DFT results

With PET-OMAD-S (machine-learned potential), we obtain for Ga3Pd2RhSc3 (P-62m) an elastic constant C44 of 61.07 GPa, a Poisson's ratio (Hill average) of 0.330, a longitudinal speed of sound in a polycrystal of 4.816 km/s, a transverse speed of sound in a polycrystal of 2.428 km/s and an elastic Debye temperature of 318.1 K.

With PBEsol, we obtain for CaO6PbSn2 (P4/mmm) a lowest optical phonon at the zone centre (negative if imaginary) of -205.5 cm⁻¹, a mean electronic relative permittivity of 5.136 and a long-wavelength refractive index (mean over directions) of 2.266.

Calculations on Al3LaPd4 (C2/m) (biaxially strained by +1% in the (0001) plane) with PBEsol (remark: doubtful: it relaxed to a cell whose proportions differ from the given one's by over 8%) yield a density of states within about 0.2 eV of the Fermi level of 0.509 states/eV per atom, an energy relative to the unstrained cell of 2.278 meV/atom and a mean in-plane stress, positive in tension of 2.227 GPa.

With MACE-MPA-0+D3(BJ) (machine-learned potential), we obtain for CsNaS2Zn (C2/c) (uniaxial strain ε = -3% along [100]) an energy relative to the unstrained cell of 1.425 meV/atom and a uniaxial stress, positive in tension of -0.619 GPa.

With LDA, we obtain for Pd3Te8 (R-3) (remark: doubtful: it includes the strain energy of another functional's geometry) a formation energy of -0.26 eV per atom.

With PBEsol, we obtain for As2Mg6Mn (P-62m) (uniaxial strain ε = -1.5% along [0001]) a magnetic moment of 0.40 μB per atom.

Calculations on BaCaMnO4 (I4mm) (+1.5% uniaxial strain along [001]) with r2SCAN+rVV10 yield a magnetic moment of 0.00 μB per atom.

With r2SCAN+rVV10, we obtain for C18H12N4 (P-1) (at 1.5 GPa) an electron effective mass of 0.82 electron masses.

With r2SCAN, we obtain for F6HgRb2 (Fm-3m) (uniaxial strain ε = -0.8% along [001]) (remark: doubtful: the average over energy may be far from the value at the Fermi level itself, and can even change the other way) a density of states within about 0.2 eV of the Fermi level of 0.958 states/eV per atom.

Calculations on O6Ti2W (C2) with LDA yield a magnetic moment of 0.00 μB per atom.

Calculations on Cs2CdGeTe4 (I-42m) with CAM-B3LYP yield a calculated band gap of 4.16 eV.

Calculations on AgAl6CuNi2 (P3m1) with r2SCAN yield a formation energy of -0.37 eV per atom.

With r2SCAN+SOC, we obtain for AgHg2MgTe4 (Ama2) a density of states within about 0.4 eV of the Fermi level of 0.427 states/eV per atom.

With HSE06, we obtain for GeSi5 (P2/c) (biaxially strained by +3% in the (001) plane) a volume of 21.3 Å³ per atom.

Calculations on P5TiY4 (I4/m) with PET-OMat-S (machine-learned potential) yield a shear modulus (Hill average) of 57.77 GPa, a Young's modulus (Hill average) of 142.9 GPa, an elastic constant C11 of 198.6 GPa, an elastic constant C12 of 46.11 GPa, an elastic constant C13 of 28.39 GPa and an elastic constant C33 of 211.6 GPa.

Calculations on Au3In2Ni2Pd2 (P-1) (P-1 configuration, 43% heteroatomic pairs) with PBEsol yield a formation energy of -0.21 eV per atom.